First-principles data

formula	symmetry	system	method	remark	result
antifluorite Na<sub>2</sub>S	-	pressure: 8 GPa	LDA (VWN)	doubtful	direction-averaged hole mass m<sub>h</sub> (harmonic mean) 0.919 m_0
β-SrSi<sub>2</sub>	-	-	r2SCAN	-	average DOS within approximately ±0.2 eV of the Fermi level 0.272 states/eV per atom; unscreened plasma energy averaged over polarisation directions 3.566 eV; in-plane Drude plasma frequency 3.894 eV; ħω_p,c 2.797 eV; directionally averaged resistivity–mean free path product 25.61 10⁻¹⁶ Ω m²; (ρλ)_ab 21.98 10⁻¹⁶ Ω m²
B2 ScRu	Pm-3m	-	PBEsol+SOC	-	calculated band gap 0.00 eV
cubic perovskite CsCaBr<sub>3</sub>	-	-	PBEsol	without LO-TO splitting	ω<sub>max</sub>(Γ) 208 cm⁻¹